Computed values

## Sc₃Ni₇P₄ (C2/m), point defect Pt_{Ni} (site 2 of 4), on 1 of 14 sublattice sites
optB88-vdW results
electronic density of states near the Fermi level (within about 0.4 eV): 0.594 states/eV per atom

## ordered Sn₀.₂Ge₀.₈ (Cm)
r2SCAN+D3(BJ) results
electronic density of states near the Fermi level (within about 0.4 eV): 0.032 states/eV per atom

## Hf3Ta2Ge3 (P63/mcm), neutral Ne interstitial, 32-atom cell
vdW-DF3-opt2 results
electronic density of states near the Fermi level (within about 0.4 eV): 0.521 states/eV per atom

## TiNi₂Te₃ (P2₁/m), neutral point defect V_{Te} (next to 3 Ni and 1 Ti), 24 atoms per supercell
LDA results
electronic density of states near the Fermi level (within about 0.4 eV): 0.799 states/eV per atom

## Ta2GaC (R3m)
optPBE-vdW results
electronic density of states near the Fermi level (within about 0.4 eV): 0.329 states/eV per atom

## RhSi₂ (Cmce), neutral point defect V_{Rh}, 48 atoms per supercell
r2SCAN results
electronic density of states near the Fermi level (within about 0.4 eV): 0.293 states/eV per atom

## ordered Ge₁.₅Si₁.₅C₂ (C2)
vdW-DF2 results
electronic density of states near the Fermi level (within about 0.4 eV): 0.116 states/eV per atom

## BaLa₃Ag₄ (P4/mmm)
BEEF-vdW results
electronic density of states near the Fermi level (within about 0.4 eV): 1.093 states/eV per atom

## BaAgAlGe₂ (I4̄m2)
SCAN results
electronic density of states near the Fermi level (within about 0.4 eV): 0.328 states/eV per atom

## MgTiPtPd (F-43m), neutral Pt-on-Pd antisite, 32-atom cell
rev-vdW-DF2 results
electronic density of states near the Fermi level (within about 0.4 eV): 0.795 states/eV per atom

## fluorite-type PtAl2 (Fm-3m)
WC results
electronic density of states near the Fermi level (within about 0.4 eV): 0.383 states/eV per atom

## TaSi₇C₈ (Cm), neutral point defect Ta_{Si} (site 7 of 7), 32 atoms per supercell
HSE06 results
electronic density of states near the Fermi level (within about 0.4 eV): 0.173 states/eV per atom